cubic SiGe(110)/orthorhombic Sb2S3(100) | r2SCAN+rVV10 with HSE06 band edges | band offset VBM(film) − VBM(substrate) 0.83 eV | band offset CBM(film) − CBM(substrate) 0.06 eV
Ga0.0625In0.9375Sb/Ga0.25In0.75Sb heterojunction on Ga0.25In0.75Sb(001) | HSE06 with spin–orbit coupling | band offset CBM(second layer) − CBM(first layer) -0.051 eV | band offset VBM(first layer) − VBM(second layer) 0.046 eV | computed energy gap of the first layer 0.082 eV | computed energy gap of the second layer 0.077 eV
CoTi/amorphous ZrO2 stack | r2SCAN with HSE06 band edges (remark: a learned potential made the glass; doubtful) | hole Schottky barrier 4.044 eV
interstitial oxygen segregated at the NiSi(001)/Si(001) interface, areal density 1.12 × 10¹⁴ cm⁻² | r2SCAN meta-GGA (remark: another sort of site lies lower; the contact is strongly strained; an idealized interface; this method failed its lab check) | energy of an interstitial in bulk Si relative to the main interface site 0.98 eV | energy of an interstitial at the interface relative to the main interface site 0.00 eV | ΔE (main interface site → interstitial site in bulk NiSi) 3.15 eV | substitutional impurity energy on the nickel site in the bulk region of NiSi, referenced to the principal interface site 2.64 eV